At the r²SCAN level, LiPaPt6 (space group P4/mmm) shows an average atomic basin volume of lithium from Bader analysis of 3.2 Å³, an average atomic basin volume of protactinium from Bader analysis of 15.9 Å³ and an average atomic basin volume of platinum from Bader analysis of 18.4 Å³.
According to r²SCAN+U, monoclinic NiCaH₃BP₂O₁₀ (space group C2/c) has a Vzz at the P nucleus of 2.90 ×10²¹ V/m² and a quadrupole asymmetry parameter for phosphorus of 0.75.
At the r²SCAN+rVV10 level, monoclinic UK₂S₃ (space group C2/m) shows a net magnetization of 0.33 μ_B/atom.
At the r²SCAN level, tetragonal CuRh₂Zr (space group P4/mmm) shows a Vzz at the Cu nucleus of -2.92 ×10²¹ V/m², a quadrupole asymmetry parameter for copper of 0.00, an absolute value of the nuclear quadrupole coupling constant of copper of 15.5 MHz and a highest Cu NQR frequency of 7.77 MHz.
At the r²SCAN level, orthorhombic AlTi₅ (space group Cmmm) shows a mean net atomic charge of Ti from Bader analysis of 0.33 e and a mean net atomic charge of Al from Bader analysis of -1.44 e.
At the r²SCAN level, BaCa2Mg3 (space group P4/mmm) shows a Vzz at the Ba nucleus of -7.56 ×10²¹ V/m², a quadrupole asymmetry parameter for barium of 0.00, an absolute value of the nuclear quadrupole coupling constant of barium of 43.1 MHz, a highest Ba NQR frequency of 21.6 MHz, a Vzz at the Ca nucleus of 0.57 ×10²¹ V/m² and a quadrupole asymmetry parameter for calcium of 0.00.
At the r²SCAN+rVV10 level, tetragonal RhLa₃Se₂ (space group I4/mmm) shows a ΔEf of -1.73 eV per atom.
At the r²SCAN level, tetragonal Ga₂InY₂ (space group P4/mbm) shows a real part of the relative permittivity at 633 nm of 1.8 and an absorptive part ε2 of the complex permittivity for 633 nm light of 19.
According to r²SCAN, monoclinic PtPd₂CoLa₆ (space group P2₁/c) has an atomic volume of 29.4 A^3/atom.
At the r²SCAN+rVV10 level, Cs2PbCd2S4 (space group C2/m) shows a calculated energy gap of 2.10 eV.
According to r²SCAN+rVV10, monoclinic Y₆SbSe₅ (space group C2/m) has an elastic stiffness C44 of 66.6 GPa, an elastic stiffness C55 of 67.0 GPa, an elastic stiffness C66 of 43.2 GPa, an elastic stiffness C15 of -32.4 GPa, an elastic stiffness C25 of 32.6 GPa and an elastic stiffness C35 of 0.1 GPa.
At the r²SCAN level, tetragonal Ga₄PtIr₃Sr₂ (space group P4̄m2) shows a plasma frequency of 3.83 eV, a square root of the mean-square Fermi velocity of 5.37 ×10⁵ m/s, a ρλ of 18.6 ×10⁻¹⁶ Ω m², a lowest free-carrier plasma energy of 3.09 eV, a largest principal value of ωp of 4.15 eV and a product of bulk resistivity and mean free path (ρ0λ) along the optimal axis of 15.6 ×10⁻¹⁶ Ω m².
According to r²SCAN, hexagonal Lu₅Ge₃C (space group P6₃/mcm) has a plasma frequency of 2.19 eV, a square root of the mean-square Fermi velocity of 2.44 ×10⁵ m/s, a ρλ of 27.8 ×10⁻¹⁶ Ω m², a lowest free-carrier plasma energy of 1.42 eV, a largest principal value of ωp of 3.23 eV and a product of bulk resistivity and mean free path (ρ0λ) along the optimal axis of 14.3 ×10⁻¹⁶ Ω m².
At the r²SCAN level, GdNiC2 (space group Amm2) shows a mean net atomic charge of Gd from Bader analysis of 1.74 e, a mean net atomic charge of Ni from Bader analysis of 0.11 e and a mean net atomic charge of C from Bader analysis of -0.93 e.
According to r²SCAN+rVV10, monoclinic C₂H₈Co₃O₁₀S₂ (space group P2₁/c) has an energy above the convex hull of 152 meV/atom, an energy of cohesion of 4.34 eV per atom and a ρ of 3.14 g/cm3.
According to r²SCAN+rVV10, Rb2PbCdBr6 (space group Fm-3m) has an atomic volume of 36.3 A^3/atom.